DFT results

At the r²SCAN+rVV10 level, a C atom (in C12H9Co2O6; bonded to O and Co; C-O 1.14 Å, C-Co 1.77 Å; one of 3 alike) of reacted dicobalt hexacarbonyl tert-butylacetylene (split into C12H9Co2O6 (on N and Si) and H (on N)) on bare β-Si3N4(0001) (coverage 0.67 per nm²) (remark: the surface is metastable, as it has a lower form; other products may be lower) shows a height above the adsorbate-free surface's top heavy atom of 3.7 Å.